First-principles data

amorphous InGaZnO4, In atom (neighbours O at 2.01, 2.03, 2.12 and 2.12 Å; nearest metal In at 3.02 Å; 2.21 Å from the defect) at an O vacancy (charge +1; the missing O was bonded to 2 In and 1 Ga; nearest metals In at 2.1 Å, In at 2.2 Å, Ga at 3.0 Å, In at 3.2 Å and Ga at 3.5 Å) by r2SCAN meta-GGA (remark: a learned potential made the glass; it may ionize in a larger cell; this form is never the stable one in HSE06) → s contribution to the local spin moment in the PAW sphere 0.014 electrons, atomic p spin population (PAW sphere) 0.009 electrons, local d spin magnetization in the PAW sphere 0.006 electrons